{"formula": "AgLaPt2Al2", "sg": "P-3m1, #164", "xc": "HSE06", "DOS near EF (about ±0.2 eV) [states/eV per atom]": 0.507}
{"formula": "Pd3Ni5", "sg": "Cmmm, #65", "xc": "PBEsol", "DOS near EF (about ±0.2 eV) [states/eV per atom]": 1.628, "near-EF spin polarization [%]": -77.79, "maximum site-projected spin moment [μB]": 0.765}
{"formula": "MoNi4", "sg": "I4/m", "case": "+0.75% uniaxial strain along [110]", "xc": "PBEsol", "DOS near EF (about ±0.2 eV) [states/eV per atom]": 1.018, "ΔE vs. the undeformed cell [meV per atom]": 0.394, "applied uniaxial stress (σ > 0 for tension) [GPa]": 1.728}
{"formula": "V3Cr2", "sg": "R-3m", "case": "on the lattice of V3Mo2", "xc": "LDA", "DOS near EF (about ±0.2 eV) [states/eV per atom]": 1.180}
{"formula": "TiW7", "sg": "P4/mmm, #123", "xc": "PBEsol", "DOS near EF (about ±0.2 eV) [states/eV per atom]": 0.386}
{"formula": "Mn2GeAl", "sg": "P4/mmm", "xc": "LDA", "DOS near EF (about ±0.2 eV) [states/eV per atom]": 1.035, "Fermi-surface average of vF [10⁵ m/s]": 2.303, "near-EF spin polarization [%]": -79.26, "maximum site-projected spin moment [μB]": 1.434}
{"formula": "Mn5Pd", "sg": "P-3m1, #164", "case": "at the lattice parameters of Co5Pd", "xc": "HSE06", "DOS near EF (about ±0.2 eV) [states/eV per atom]": 0.444, "near-EF spin polarization [%]": -13.05, "maximum site-projected spin moment [μB]": 3.532}
{"formula": "Ba2TaO4", "sg": "I4/mmm, #139", "case": "ε = +1.6% along [001], all other strain components zero", "xc": "r2SCAN", "DOS near EF (about ±0.2 eV) [states/eV per atom]": 0.313, "ΔE vs. the undeformed cell [meV per atom]": 2.513, "applied uniaxial stress (σ > 0 for tension) [GPa]": 2.937}
{"formula": "Ca2Fe2Ga2C", "sg": "C2/m", "xc": "TM", "DOS near EF (about ±0.2 eV) [states/eV per atom]": 0.643, "near-EF spin polarization [%]": -15.84, "maximum site-projected spin moment [μB]": 0.558}
{"formula": "PdAuIn", "sg": "I4mm, #107", "case": "uniaxial strain ε = -1.5% along [001]", "xc": "r²SCAN-L", "DOS near EF (about ±0.2 eV) [states/eV per atom]": 0.367, "Fermi-surface average of vF [10⁵ m/s]": 10.29, "ΔE vs. the undeformed cell [meV per atom]": 1.147, "applied uniaxial stress (σ > 0 for tension) [GPa]": -0.859}
{"formula": "Hf3Zr3PdSb2", "sg": "P-62m", "case": "+1.5% biaxial strain in the (0001) plane", "xc": "OFR2", "DOS near EF (about ±0.2 eV) [states/eV per atom]": 0.554, "average in-plane stress (tensile positive) [GPa]": 3.388}
{"formula": "BaAu3Ni2", "sg": "P6/mmm, #191", "xc": "r2SCAN", "remark": "doubtful: the cells may be in different spin or electronic states, so their differences needn't come from the stated change", "DOS near EF (about ±0.2 eV) [states/eV per atom]": 0.569}
{"formula": "AlB2-type ZrB2", "sg": "P6/mmm", "case": "-2% uniaxial strain along [0001]", "xc": "LDA", "DOS near EF (about ±0.2 eV) [states/eV per atom]": 0.112, "ΔE vs. the undeformed cell [meV per atom]": 5.593, "applied uniaxial stress (σ > 0 for tension) [GPa]": -8.692}
{"formula": "ZnHg2SSe2", "sg": "P3m1, #156", "xc": "r²SCAN+D3(BJ)", "DOS near EF (about ±0.2 eV) [states/eV per atom]": 0.406}
{"formula": "Nb2TaMo6", "sg": "C2/m, #12", "case": "uniaxial strain ε = -4.5% along [100]", "xc": "r2SCAN", "DOS near EF (about ±0.2 eV) [states/eV per atom]": 0.490, "ΔE vs. the undeformed cell [meV per atom]": 28.17, "applied uniaxial stress (σ > 0 for tension) [GPa]": -12.65}
{"formula": "MnTaMoIr", "sg": "F-43m, #216", "xc": "r2SCAN", "remark": "doubtful", "DOS near EF (about ±0.2 eV) [states/eV per atom]": 0.738, "Fermi-surface average of vF [10⁵ m/s]": 2.745, "near-EF spin polarization [%]": 83.22, "VRH shear modulus G [GPa]": 113.2, "Young's modulus (Voigt–Reuss–Hill average) [GPa]": 291.3, "C11 [GPa]": 354.2}